Computed values

Calculations on NiMnTaO$_{6}$ in No. 102 with r2SCAN+U yield a bare plasma frequency ω$_{pl}$ of 0.35 eV, a root mean square (RMS) electron velocity on the Fermi surface of 1.32 ×10⁵ m/s, a ρ$_{0λ}$ product of 596 ×10⁻¹⁶ Ω m², a min. plasma freq. of 0.32 eV, a Drude plasma energy (maximum over directions) of 0.40 eV and a ρλ along the most favorable axis of 490 ×10⁻¹⁶ Ω m².
With r2SCAN, we obtain for La$_{6}$IrGe$_{2}$ in No. 189 a bare plasma frequency ω$_{pl}$ of 2.40 eV, a root mean square (RMS) electron velocity on the Fermi surface of 2.24 ×10⁵ m/s, a ρ$_{0λ}$ product of 20.7 ×10⁻¹⁶ Ω m², a min. plasma freq. of 2.37 eV, a Drude plasma energy (maximum over directions) of 2.42 eV and a ρλ along the most favorable axis of 20.6 ×10⁻¹⁶ Ω m².
Calculations on Sr$_{2}$Rh$_{5}$Cu$_{12}$ in No. 166 with r2SCAN yield a bare plasma frequency ω$_{pl}$ of 2.32 eV, a root mean square (RMS) electron velocity on the Fermi surface of 2.57 ×10⁵ m/s, a ρ$_{0λ}$ product of 26.2 ×10⁻¹⁶ Ω m², a min. plasma freq. of 2.13 eV, a Drude plasma energy (maximum over directions) of 2.66 eV and a ρλ along the most favorable axis of 20.0 ×10⁻¹⁶ Ω m².
Calculations on Sc$_{6}$BiP$_{2}$Se$_{3}$ in No. 12 with r2SCAN yield a bare plasma frequency ω$_{pl}$ of 2.73 eV, a root mean square (RMS) electron velocity on the Fermi surface of 4.05 ×10⁵ m/s, a ρ$_{0λ}$ product of 28.7 ×10⁻¹⁶ Ω m², a min. plasma freq. of 1.97 eV, a Drude plasma energy (maximum over directions) of 3.36 eV and a ρλ along the most favorable axis of 19.5 ×10⁻¹⁶ Ω m².
Calculations on Co2Pt in Cm with r2SCAN yield a bare plasma frequency ω$_{pl}$ of 5.83 eV, a root mean square (RMS) electron velocity on the Fermi surface of 4.54 ×10⁵ m/s, a ρ$_{0λ}$ product of 8.62 ×10⁻¹⁶ Ω m², a min. plasma freq. of 5.28 eV, a Drude plasma energy (maximum over directions) of 6.54 eV and a ρλ along the most favorable axis of 6.67 ×10⁻¹⁶ Ω m².
With r2SCAN, we obtain for CaAg$_{2}$Ge in No. 36 a bare plasma frequency ω$_{pl}$ of 3.22 eV, a root mean square (RMS) electron velocity on the Fermi surface of 4.88 ×10⁵ m/s, a ρ$_{0λ}$ product of 25.1 ×10⁻¹⁶ Ω m², a min. plasma freq. of 3.08 eV, a Drude plasma energy (maximum over directions) of 3.35 eV and a ρλ along the most favorable axis of 23.5 ×10⁻¹⁶ Ω m².
Calculations on DyCu2Ge2 (dysprosium copper germanide) in I4/mmm, no. 139 with r2SCAN yield a bare plasma frequency ω$_{pl}$ of 4.78 eV, a root mean square (RMS) electron velocity on the Fermi surface of 8.07 ×10⁵ m/s, a ρ$_{0λ}$ product of 18.2 ×10⁻¹⁶ Ω m², a min. plasma freq. of 4.44 eV, a Drude plasma energy (maximum over directions) of 4.94 eV and a ρλ along the most favorable axis of 17.7 ×10⁻¹⁶ Ω m².
Calculations on Sr$_{3}$Ag$_{4}$Au$_{4}$ in No. 71 with r2SCAN yield a bare plasma frequency ω$_{pl}$ of 4.29 eV, a root mean square (RMS) electron velocity on the Fermi surface of 7.42 ×10⁵ m/s, a ρ$_{0λ}$ product of 21.6 ×10⁻¹⁶ Ω m², a min. plasma freq. of 3.28 eV, a Drude plasma energy (maximum over directions) of 5.03 eV and a ρλ along the most favorable axis of 15.9 ×10⁻¹⁶ Ω m².